First-principles data

Compound & Space group & Case & Method & Remark & Result \\
\hline
Pt5Ni4 & - & (001) film, about 8 Å thick ({210} on the underlying cubic axes), with Cu for the outermost Ni & hybrid DFT (HSE06) & - & magnetic moment 0.43 μ_B/atom \\
La2WN4 & Fddd & (010) surface, 5.3 Å film & hybrid DFT (HSE06) & - & surface energy 1.13 J/m² \\
LaPtBi & P63mc & neutral La vacancy, 54-atom cell & BLYP & - & electronic density of states near the Fermi level (within about 0.4 eV) 0.296 states/eV per atom \\
SnZn4Ag3Sr2 & No. 21 & - & HISS & - & electronic density of states near the Fermi level (within about 0.4 eV) 0.376 states/eV per atom \\
ZnMg5Ni4Sr2 & No. 65 & - & BLYP & - & calculated band gap 0.00 eV \\
In3AgPt2Y3 & No. 189 & (10-10)-oriented surface, 6.7 Å film & TM & - & vacuum work function 3.47 eV \\
W3RuIr2 & P4/mmm & (101) surface, 10.7 Å film & PET-OMat-S (machine-learned potential) & - & surface energy 2.96 J/m² \\
SiBiTe3 & No. 162 & - & PBEsol+D3 & doubtful: the gap is so narrow that the bands may be inverted & electron effective mass 0.16 m0 \\
Hf2Zr2S3Se5 & P1 & neutral S vacancy (site 2 of 3), 48-atom cell, from the pure elements & SevenNet-0+D3(BJ) (machine-learned potential) & - & energy of formation 3.09 eV \\
Ag4Au & - & slab model of the (110) surface, about 9 Å thick ({210} on the underlying cubic axes) & DFT (PBEsol) & - & electronic density of states near the Fermi level (within about 0.2 eV) 0.314 states/eV per atom \\
Ga2MgSiAs4 & No. 121 & - & HSE12 & - & calculated band gap 1.85 eV \\
PdTiSi & No. 62 & (010)-oriented surface, 5.6 Å film & DFT (r2SCAN) & - & mean distance to the closest neighbouring atom 2.456 Å; vertical distance between the film's topmost and bottommost nuclei 3.933 Å; minimum atomic pair distance r_min 2.341 Å \\
Mg2BaP2 & No. 139 & neutral V(Ba) defect, 45-atom cell & DFT (r2SCAN) & - & average outward displacement of the defect's nearest neighbors -0.049 Å; maximum atomic displacement in the host lattice 0.186 Å \\
ZnPd6Nb & No. 123 & neutral Nb(Zn) defect, 32-atom cell & DFT (r2SCAN) & - & electronic density of states near the Fermi level (within about 0.4 eV) 0.321 states/eV per atom \\
Cu4PtTi & No. 216 & - & DFT-LDA & - & formation energy -0.29 eV/atom \\
MnKSbI6 & No. 149 & (11-20)-oriented surface, 7.6 Å film & r²SCAN+rVV10 & doubtful: the result may have an error that comes from the set-up or the analysis & max. atomic spin moment m_s 4.533 μB \\
Pd7InSb2 & I4/mmm & (100) surface, 8.0 Å film & hybrid DFT (HSE06) & - & vacuum work function 4.45 eV \\
Mo4Cr5 & I4/mmm & (110) surface, 12.6 Å film & MS1 & - & vacuum work function 4.65 eV \\
CrMo3 & No. 123 & (110)-oriented surface, 8.7 Å film & HISS & - & vacuum work function 4.75 eV \\
LiSrCrF6 & P312 & neutral F interstitial, 27-atom cell & SCAN+rVV10 & - & calculated HOMO-LUMO gap 0.986 eV \\
TiMo5IrAg & Pmm2 & neutral Ag vacancy, 32-atom cell, from the pure elements & OFR2 & doubtful: it includes the strain energy of another functional's geometry & energy of formation 1.61 eV \\
InPt2Ti2 & - & slab model of the (100) surface, about 7 Å thick (on the ordered crystal's own axes), with Cu for the outermost Pt & DFT (r2SCAN) & doubtful & vacuum work function 4.00 eV \\
VZrHfN3 & No. 44 & (010)-oriented surface, 4.4 Å film & DFT (PBEsol) & - & magnetic moment 0.18 μ_B/atom \\
Ru2IrNiAl4 & Pmm2 & - & hybrid DFT (HSE06) & - & calculated band gap 0.00 eV \\